Simulation summary

Ni₃IrRu₄ (Fmm2) by GGA-PBE → DOS near E_F (about ±0.2 eV) 1.267 states/eV per atom